rhombohedral La4Co3Ru (space group R-3m)
functional: DFT (r2SCAN)
ρ: 6.40 g cm⁻³
energy relative to competing phases: 88 meV/atom
cohesive energy: 4.59 eV/atom
density of states at the Fermi energy: 0.76 per eV per atom

rhombohedral Rb2CaSc2Te5 (space group R3m)
functional: DFT (r2SCAN)
remark: the crystal is unstable
tellurium release energy referenced to solid Te: 2.28 eV per Te atom

VTeS (space group C2/m)
functional: r2SCAN+rVV10
remark: the magnetic order is undecided
magnetization M: 0.46 μ_B/atom

triclinic GdZrO4 (space group P-1)
functional: DFT (r2SCAN)
E_f: -3.36 eV/atom

orthorhombic Rh2OS2 (space group Ibca)
functional: r2SCAN+rVV10
computed E_g (direct): 0.29 eV

hexagonal SrCaAu2As2 (space group P-6m2)
functional: r2SCAN+rVV10
computed band gap: 0.00 eV

hexagonal CoFe3In3HfO12 (space group P6_3mc)
functional: r2SCAN+U
cell volume per atom: 11.8 A^3/atom

orthorhombic Zn2Sc2O5 (space group Pnnm)
functional: DFT (r2SCAN)
E_f: -2.81 eV/atom

monoclinic Pb5Se4Cl2 (space group C2/m)
functional: r2SCAN+rVV10
incompressibility: 27 GPa

Lu2MgZrN4 (space group I4/mmm)
functional: DFT (r2SCAN)
cell volume per atom: 12.4 A^3/atom

monoclinic Cu2Zn3O4 (space group Pc)
functional: DFT (r2SCAN)
magnetization M: 0.00 μ_B/atom

Mn5Ge2SiB (space group Cmcm)
functional: DFT (r2SCAN)
E_f: -0.24 eV/atom